DFT results

gas-phase dissociation HfH(vinyl)3 → Hf(vinyl)3 + H by CCSD(T)//ωB97X-D3(BJ) (remark: not checked against measurements) => D_0 3.34 eV
thermal ALD of IrSi on Si-terminated IrSi(011) (axes b < a < c) from IrCl3, then SiH4, then H2, doses: 10 Pa for 2 s then 100 Pa for 10 s then 100 Pa for 10 s, with 5 s purges by a mean-field microkinetic model on optB88-vdW//rev-vdW-DF2 (worse than guessing on published processes) (remark: this model missed its lab check; growth from the precursor alone may be false; some by-products' volatility is assumed; saturation is unsure, as dense layers rebuild the surface; self-limited growth, off the film's composition; the amount may depend on the film's assumed reach) => net areal density of Ir atoms added per cycle at 200 °C 5.2 atoms/nm², net areal density of Si atoms added per cycle at 200 °C 8.7 atoms/nm²
H at the coincidence interface of Al(111) with Al2-terminated α-Al2O3(0001), most stable site, one solute atom per 0.83 nm², matched at 3:1 surface cells, rotated by 30°, Al2O3 strained by 2.8% and 2.8% by DFT-r2SCAN (remark: an idealized interface, with no sites tried inside the Al2O3; the interface's composition is only metastable) => r_min(H–Al) measured from the solute 1.75 Å, r_min(H–O) measured from the solute 2.37 Å, Voronoi polyhedral volume of the H solute atom 11.0 Å3
fully H-covered Si(111) surface (one terminal H per first-layer Si), band of the Si-H stretch of SiH bonded to three Si (3 modes per cell) at the reacting site after the step Si-H* + MoO2Cl2 → Si-MoO2Cl* + HCl, 1.2 nm² cell by DFT-PBEsol (remark: the product may have lower forms) => average length of the bonds undergoing the stretching vibration 1.506 Å
gaseous GaH2Et, name: ethyldihydridogallium by ωB97M-V//ωB97X-D3(BJ) => ΔE for cation relaxation from the neutral equilibrium structure -0.99 eV
Ge(100)-p(2×2) (bare surface, buckled dimers), reaction PH3 → PH2* + H*, 1.28 nm² cell by r2SCAN+rVV10 (remark: this method missed its lab check on barriers; a lower path may exist) => reaction barrier from the adsorbed state 0.62 eV, ETS relative to the separated reactants -0.42 eV
N at an interstitial site of the Σ5 (310)[001] symmetrical tilt boundary in CsCl-structured RhAl, one solute atom per 0.84 nm² by RPBE (remark: not checked against measurements) => ΔW_sep per solute atom (Rice-Wang), solute at the most stable site of either fracture surface, negative for embrittlement -0.46 eV
SiOCH, modeled as methylated amorphous SiO₂ with 2.8 Si-CH₃ and 1.4 OH per nm², reaction O-H* + SiH3Cl → O-SiH3* + HCl, 1.45 nm² cell by r2SCAN+rVV10 (remark: this method missed its lab check on barriers; one patch of a glass that a learned potential made; the slab may have a lower form) => reaction barrier from the adsorbed state 1.01 eV, ETS relative to the separated reactants 0.58 eV
Au2 Nb3 in I4/mmm, r2SCAN structure by DFT-r2SCAN => (ρ₀λ)_a, constant mean free path 10.7 ×10⁻¹⁶ Ω m², ρλ along the c axis at constant λ 16.9 ×10⁻¹⁶ Ω m², resistivity scaling figure of merit ρλ (constant-λ approximation, from orientation-averaged σ) 12.2 ×10⁻¹⁶ Ω m²
non-crystalline InGaZnO₄, O atom (bonded to 1 In, 1 Ga and 2 Zn; 2.50 Å from the defect) at an O vacancy (charge +2; the missing O was bonded to 1 In, 2 Ga and 1 Zn; nearest metals In at 2.3 Å, Zn at 2.3 Å, Ga at 2.4 Å, Ga at 2.7 Å and Ga at 2.9 Å) by LAK on r2SCAN geometries (remark: such values missed their lab check; a learned potential made the glass; includes a lasting rearrangement of the glass) => ¹⁷O QCC (C_Q) -2.75 MHz
parallel-stacked bilayer BN sliding from the Ab Bc to the Ab Ca configuration, under a vertical pressure of 4 GPa, sites lettered from the bottom, anions in capitals by HSE06-D3(BJ) on r2SCAN+rVV10 geometries (remark: not checked against measurements) => change in the electrostatic potential rise from the vacuum below to the vacuum above -411.6 mV, reversible 2D polarisation P⊥ (half the absolute change in perpendicular dipole moment per unit area) 1.822 pC/m
an O vacancy near the interface of orthorhombic Hf0.5Zr0.5O2(100) on amorphous SiO2, 1.8 Å into the amorphous SiO2 from interface 1, total charge 0, reaction: Si-Si + a free H atom → Si• + H-Si, or a bridge of H by DFT-r2SCAN (remark: one path at one site in one model; an end point may not be fully relaxed; may include a change elsewhere in the stack; the path dips below its end; not checked against measurements) => energy of the final state relative to the neutral site alone and a free H atom -0.48 eV